Formula, Case, Theory, Remark, log10 of the unblocked reaction probability per gas-surface encounter at 300 °C (no blocking by the layer)
the reaction HI* → H* + I* on Mo(110) precovered with 6.2 I per nm², 1.12 nm² cell, harmonic transition-state theory on r2SCAN+rVV10//rev-vdW-DF2, the same calculation in rev-vdW-DF2 missed its lab check on clean surfaces' barriers; any barrier to entering the layer is left out, -0.5
O₂(a) → 2 O(a) over Rh(211) predosed with O to 16.9 atoms/nm², supercell area of 1.07 nm², harmonic transition-state theory on optB88-vdW//rev-vdW-DF2, the same calculation in rev-vdW-DF2 missed its lab check on clean surfaces' barriers; the layer has a lower arrangement that the search missed; the surface itself rearranges; may include a further rebuilding of the surface; the layer is metastable; any barrier to entering the layer is left out, 0.0
bond-breaking step C₂H₄* → CH₂CH* + hydrogen adatom on ruthenium (0001) with a preadsorbed CH density of 9.8 nm⁻², supercell area of 1.02 nm², harmonic transition-state theory on rev-vdW-DF2, this method missed its lab check on clean surfaces' barriers; any barrier to entering the layer is left out, 0.0